{"formula": "Pb6SnS7", "sg": "Immm", "case": "substitutional Cl on the S site (Cl_S) (site 4 of 4), 1-in-14 replacement", "xc": "DFT (PBEsol)", "remark": "doubtful: it relaxed to a cell whose proportions differ from the given one's by over 8%", "ΔE_sub [eV]": -0.21}
{"formula": "rutile RuO2", "case": "substitutional Mn on the Ru site (Mn_Ru), 1-in-8 replacement", "xc": "hybrid DFT (HSE06)", "remark": "doubtful: the cells may be in different spin or electronic states, so their differences needn't come from the stated change", "ΔE_sub [eV]": -4.01}
{"formula": "3R beta-CuCNS", "case": "substitutional Ru on the Cu site (Ru_Cu), 1-in-8 replacement", "xc": "DFT (PBEsol)", "ΔE_sub [eV]": 2.69}
{"formula": "Mg2AgInS4", "sg": "I-42m", "case": "substitutional Sb on the Mg site (Sb_Mg), 1-in-10 replacement", "xc": "PET-OMat-S (machine-learned potential)", "ΔE_sub [eV]": 3.76}
{"formula": "InGaAl2N4", "sg": "Amm2", "case": "substitutional O on the N site (O_N) (next to 2 Al and 2 Ga), 1-in-32 replacement", "xc": "TM", "remark": "doubtful: it includes the strain energy of another functional's geometry", "ΔE_sub [eV]": -1.26}
{"formula": "TiRh3", "sg": "Pm-3m", "case": "substitutional Re on the Ti site (Re_Ti), 1-in-8 replacement", "xc": "PET-OMat-S (machine-learned potential)", "ΔE_sub [eV]": 1.85}
{"formula": "TaNb3Al12", "sg": "P2/m", "case": "substitutional Ni on the Al site (Ni_Al) (site 1 of 6), 1-in-24 replacement", "xc": "DFT (r2SCAN)", "ΔE_sub [eV]": 1.12}
{"formula": "MgCdZn2Se4", "sg": "I-42m", "case": "substitutional Cu on the Mg site (Cu_Mg), 1-in-5 replacement", "xc": "SCAN+rVV10", "remark": "doubtful: it includes the strain energy of another functional's geometry", "ΔE_sub [eV]": 3.08}